Computed values

r²SCAN ΔSCF on r²SCAN+rVV10 geometries predicts that an O atom (in C2H7OSi; bonded to H and Si; accepting an H bond from O, donating an H bond to O) of the adsorbed product of the step O-SiMe2(NMe2)* + H2O → O-SiMe2(OH)* + HNMe2 (earlier: SiMe2(NMe2)2 binds at O-H and loses NMe2 as HNMe2) on α-cristobalite SiO2(101) with 4.9 single silanols per nm² (coverage 0.61 per nm²) (remark: its lab check passed, but had no case like this; the product may have lower forms) has an O 1s BE (vs. E_vac of the adsorbate-free surface, one-point calibration to experiment) of 538.06 eV, an O 1s CLS relative to the substrate component of 0.09 eV, an O 1s CLS in the initial-state approximation, relative to the substrate peak of -0.25 eV and a relaxation contribution to the O 1s chemical shift with respect to the substrate peak of 0.34 eV.

HSE06 ΔSCF on r²SCAN+rVV10 geometries gives a surface O atom (bonded to H and 2 Al; donating an H bond to O; 2.5 Å below the adsorbate-free surface's top heavy atom) beside intact adsorbed HfF4 on a-Al₂O₃ functionalized with OH at 7.2 groups/nm² (coverage 0.90 per nm²) (remark: its lab check passed, but had no case like this; one small patch, and a learned potential made the glass; the surface is metastable, as it has a lower form; a bond of the surface opens) an O 1s BE (vs. E_vac of the adsorbate-free surface, one-point calibration to experiment) of 538.09 eV and an O 1s CLS relative to the substrate component of 2.10 eV.

PBEsol ΔSCF on r²SCAN+rVV10 geometries predicts that an O atom (bonded to H and C; donating an H bond to F, donating an H bond to O) of intact adsorbed hexafluoroacetylacetone (enol) on fluorinated m-HfO₂(1̄11) at a coverage of 18.3 F atoms nm⁻² (coverage 0.76 per nm²) (remark: its lab check passed, but had no case like this; the surface is metastable, as it has a lower form; a bond of the surface opens) has an O 1s BE (vs. E_vac of the adsorbate-free surface, one-point calibration to experiment) of 540.47 eV and an O 1s CLS relative to the substrate component of 2.64 eV.